At the PET-MAD-S 1.6 (machine-learned potential) level, BaCd<sub>6</sub>Zn (P4/mmm) shows a formation energy from the elements of -0.18 eV/atom.
According to vdW-DF3-opt1, CuIn<sub>5</sub> (P4/mmm) (ε<sub>biax</sub> = -4.5% in the (100) plane) (remark: doubtful) has an energy relative to the unstrained structure of 19.21 meV per atom.
According to PBEsol, Mg5SSeTe3 (R3m) has a calculated bandgap energy of 1.58 eV.
At the AM05 level, B2 IrTi (at 12 GPa) shows a 589 nm reflectivity of 44.73 %, a 589 nm refractive index of 3.642, an optical extinction coefficient at a wavelength of 589 nm of 2.193, a 193 nm refractive index of 1.073 and an optical extinction coefficient at a wavelength of 193 nm of 2.789.
According to r²SCAN+rVV10, Ir2Se3 (R-3m) has a formation energy from the elements of -0.17 eV/atom.
According to HSE06, Ir<sub>8</sub>S<sub>7</sub>Te<sub>5</sub> (P1) (ε<sub>biax</sub> = +1.2% in the (001) plane) has a calculated bandgap energy of 0.55 eV.
According to PET-OMAD-S (machine-learned potential), Ag<sub>3</sub>CuSe<sub>2</sub> (R32) has a formation energy from the elements of -0.02 eV/atom.
According to MACE-MPA-0 (machine-learned potential), CoMoNi<sub>2</sub> (P4/mmm) has a formation energy from the elements of 0.04 eV/atom.
At the vdW-DF level, Au<sub>3</sub>In<sub>2</sub>Ni<sub>2</sub>Pd<sub>2</sub> (P-1) (P-1-type order, 57% pairs of dissimilar atoms) (remark: doubtful: it includes the strain energy of another functional's geometry) shows an E − E(Cm ordering) of -4.895 meV per atom.
At the r2SCAN level, Cu<sub>2</sub>PtSc<sub>2</sub> (I4/mmm) shows a mass density of 8.549 g/cc and an average nearest-neighbor distance ⟨d<sub>NN</sub>⟩ of 2.681 angstrom.
At the HSE06 level, GdRbSSe (P2/m) shows a polycrystalline shear wave velocity of 2.246 km s⁻¹ and a θ<sub>D</sub> from the mean sound velocity of 238.9 K.
According to PBEsol+D3(BJ), CdMg<sub>2</sub>S<sub>4</sub>Zn (P3m1) (P3m1-type order, 10% pairs of dissimilar atoms) (remark: doubtful: it includes the strain energy of another functional's geometry) has a total energy minus that of the P3m1 configuration in which 20% of pairs are unlike of -0.026 meV per atom.
According to r2SCAN, CaCu4SbAs (Cmmm) (at 3 GPa) has a volume per atom of 16.3 A^3/atom.
According to PBEsol, Co<sub>6</sub>Ge<sub>4</sub>Ni (P3m1) has a density of states N(E) averaged over approximately E<sub>F</sub> ± 0.4 eV of 1.056 states/eV per atom, a DOS spin polarization near E<sub>F</sub> of -30.07 %, a Voigt–Reuss–Hill shear modulus of 67.61 GPa, a VRH Young's modulus of 181.7 GPa, a second-order elastic constant C<sub>11</sub> of 319.7 GPa and a second-order elastic constant C<sub>12</sub> of 199.5 GPa.
At the r2SCAN level, La<sub>4</sub>PSnTe<sub>2</sub> (P2/m) shows a bulk modulus B<sub>0</sub> of 57 GPa.
According to PET-OMat-S (machine-learned potential), AsPbSc<sub>4</sub>Te<sub>2</sub> (P2/m) has a formation energy from the elements of -1.02 eV/atom.
At the HSE06 level, Sc2Fe3Ir (R-3m) (spins up-up-down) (remark: doubtful) shows a relative energy ΔE (FM start = 0) of 324.8 meV per Fe atom.
According to MS-PBEl, RuPdSi (P4/nmm) (remark: doubtful: it relaxed to a cell whose proportions differ from the given one's by over 8%) has a volume per atom of 14.4 A^3/atom.
At the r2SCAN level, CuHf<sub>3</sub>PtZr<sub>3</sub> (R3) shows a bulk modulus B<sub>0</sub> of 126 GPa.
According to rev-vdW-DF2, Ba2TeSeS2 (Pm) has a volume per atom of 31.4 A^3/atom.
According to r²SCAN+SOC, A15 triniobium aluminide (Pm-3n) (at 1.5 GPa) has a density of states N(E) averaged over approximately E<sub>F</sub> ± 0.2 eV of 1.470 states/eV per atom.
At the PET-OMat-S (machine-learned potential) level, Br<sub>3</sub>RbTi (P6<sub>3</sub>/mmc) (ε<sub>biax</sub> = -1.6% in the (11-20) plane) shows an energy relative to the unstrained structure of 1.577 meV per atom and a half-trace of the in-plane stress tensor (compression negative) of -0.463 GPa.
According to PET-OMat-S (machine-learned potential), Ge<sub>4</sub>IrRh (P4/mmm) has a formation energy from the elements of -0.28 eV/atom.
According to rVV10, PuRh<sub>2</sub>Si<sub>2</sub> (I4/mmm) (remark: not the ground state) has a total magnetic moment per atom of 1.07 μ_B/atom.